Formula; Space group; Theory; Remark; Result
TlBr2; Pnna; r²SCAN+SOC; -; "undoped Seebeck coefficient (a, 900 K) -884 μV/K; undoped Seebeck coefficient (b, 900 K) -946 μV/K; undoped Seebeck coefficient (c, 900 K) -713 μV/K"
primitive-mixed CuAu Cu2ZnSnS4; -; r²SCAN+SOC; The undoped crystal's own electrons and holes change the coefficient by 10 μV/K or more up to 10¹⁸ per cm³ at 300 K, up to 10²⁰ at 600 K and up to 10²⁰ at 900 K, and the second set's often at heavier doping and lower temperature too. Those values, of which some even have their sign reversed, hang on the gap, and on giving electrons and holes the same relaxation time. r2SCAN usually makes a gap too narrow. HSE06 gives these bands a gap of 0.98 eV; "undoped Seebeck coefficient (300 K) -142 μV/K; undoped Seebeck coefficient (600 K) -86 μV/K; undoped Seebeck coefficient (900 K) -68 μV/K"
Na2PdH2; I4/mmm; HSE06+SOC; -; "undoped Seebeck coefficient (300 K) -31 μV/K; undoped Seebeck coefficient (600 K) -50 μV/K; undoped Seebeck coefficient (900 K) -59 μV/K"
Cu2GaAlTe4; #121; HSE06+SOC; -; "undoped Seebeck coefficient (a, 600 K) -321 μV/K; undoped Seebeck coefficient (a, 900 K) -234 μV/K; undoped Seebeck coefficient (c, 600 K) -194 μV/K; undoped Seebeck coefficient (c, 900 K) -107 μV/K"
YCuHfS4; #74; HSE06+SOC; -; "undoped Seebeck coefficient (a, 600 K) -20 μV/K; undoped Seebeck coefficient (a, 900 K) -95 μV/K; undoped Seebeck coefficient (b, 600 K) -569 μV/K; undoped Seebeck coefficient (b, 900 K) -332 μV/K; undoped Seebeck coefficient (c, 600 K) -238 μV/K; undoped Seebeck coefficient (c, 900 K) -115 μV/K"
Ba2TiSe2S2; #139; r²SCAN+SOC; The undoped crystal's own electrons and holes change the coefficient by 10 μV/K or more up to 10²⁰ per cm³ at 300 K, up to 10²⁰ at 600 K and up to 10²¹ at 900 K, and the second set's often at heavier doping and lower temperature too. Those values, of which some even have their sign reversed, hang on the gap, and on giving electrons and holes the same relaxation time. r2SCAN can close a real gap. HSE06 gives these bands a gap of 0.36 eV; "undoped Seebeck coefficient (300 K) -67 μV/K; undoped Seebeck coefficient (600 K) -48 μV/K; undoped Seebeck coefficient (900 K) -37 μV/K"
CaAu2SnSe4; #23; HSE06+SOC; -; "undoped Seebeck coefficient (a, 900 K) -684 μV/K; undoped Seebeck coefficient (b, 900 K) 42 μV/K; undoped Seebeck coefficient (c, 900 K) 432 μV/K"
BaCaAs2; #189; HSE06+SOC; -; "undoped Seebeck coefficient (300 K) -430 μV/K; undoped Seebeck coefficient (600 K) -294 μV/K; undoped Seebeck coefficient (900 K) -249 μV/K"